{"formula": "PbSi5N8", "sg": "Pm", "xc": "HSE06", "calculated band gap E_g [eV]": 2.77}
{"formula": "Ta3Cr3N4", "sg": "P4mm", "xc": "PET-OMat-S (machine-learned potential)", "enthalpy of formation [eV atom⁻¹]": -0.75}